{"compound": "VTi2ZrN4", "space_group": "F222", "system": "neutral vanadium vacancy (Vac_V), pure-element reservoirs, 32-atom supercell", "method": "MS-PBEl", "remark": "doubtful: it includes the strain energy of another functional's geometry", "formation energy [eV]": 1.40}
{"compound": "Ga2MgTe4", "space_group": "R-3m", "system": "neutral Mg-on-Te antisite defect (MgTe) (4-fold site), pure-element reservoirs, 28-atom supercell", "method": "r²SCAN+D3(BJ)", "formation energy [eV]": 2.41}